First-principles data

We ran HSE on the (11-20) facet of hexagonal Ti<sub>4</sub>InGeC<sub>2</sub> (space group P-6m2) (4.6 Å thick film) and found that its work function is 3.62 eV.

When orthorhombic In<sub>4</sub>GaP<sub>4</sub>As (space group Imm2) is calculated with HSEsol, the calculated minimum direct energy gap is 1.153 eV.

When rhombohedral Cr<sub>2</sub>HfVN<sub>4</sub> (space group R3m) is calculated with GGA-PBEsol (remark: doubtful), the net spin moment is 0.40 μB/atom.

We ran r2SCAN+rVV10 on the (010) surface of MgLu2TiO6 (space group P21/c) (5.5 Å film) and found that its valence band maximum below the vacuum level is 6.08 eV.

When monoclinic VB<sub>3</sub> (space group C2/m) is calculated with PET-OMat-S (machine-learned potential) (remark: without LO-TO splitting), the highest phonon wavenumber at q = 0 (without LO–TO splitting) is 871 cm-1.

When the (010) facet of monoclinic Ga<sub>2</sub>AlBAs<sub>4</sub> (space group Cm) (9.6 Å thick film) is calculated with optPBE-vdW, the E<sub>vac</sub> − E<sub>CBM</sub> is 4.47 eV.

We ran r²SCAN on As substituting for Te (next to 4 Cd) in Mg3Cd3Se4Te2 (space group P3m1) (1 in 8) and found that its cell length a is 4.355 Å, its lattice constant c is 21.51 Å, its average distance from the impurity site to the 4 nearest atoms is 2.599 Å and its relative change in volume per atom is -1.106 %.

We ran vdW-DF-cx on the (11-20) facet of hexagonal NbRuGe (space group P-6m2) (10.6 Å thick film) (remark: doubtful: it includes the strain energy of another functional's geometry) and found that its surface energy per unit area is 2.65 J m⁻².

When In3Al2N3P2 (space group Cm) is calculated with r2SCAN+rVV10, the atomic volume is 16.6 Å^3/atom.

When Co substituting for Al in K2H2AlOF5 (space group Cmcm) (1 in 4) is calculated with GGA-PBEsol, the net spin magnetization integrated over the cell is 4 μB and the largest local spin magnetic moment μ<sub>spin</sub> is 3.043 μB.

We ran rev-vdW-DF2 on HfZrTiSe6 (space group P312) and found that its ΔH<sub>f</sub> is -1.28 eV atom⁻¹.

When a gold atom occupying a niobium lattice site (Au<sub>Nb</sub>) in trigonal Nb<sub>2</sub>C (space group P-3m1) (substituted fraction x = 1/18) is calculated with r²SCAN, the mean density of states in a window of roughly ±0.4 eV centred on E<sub>F</sub> is 0.381 states/eV per atom.

We ran r²SCAN on Bi substituting for Sn in Ca4Sn3GeN8 (space group R-3m) (1 in 6) and found that its energy of substitution is 2.93 eV.

When a neutral S vacancy (site 5 of 6) in Sn4S6SeTe (space group P3m1) (36-atom cell) is calculated with rVV10, the mean density of states in a window of roughly ±0.4 eV centred on E<sub>F</sub> is 0.207 states/eV per atom.

We ran PET-OMAD-S (machine-learned potential) on orthorhombic MgScGa (space group Pnma) and found that its ΔH<sub>f</sub> is -0.42 eV atom⁻¹.

We ran LDA on a neutral Mo vacancy in TiMoAlC (space group P63mc) (32-atom cell) and found that its mean density of states in a window of roughly ±0.4 eV centred on E<sub>F</sub> is 0.458 states/eV per atom.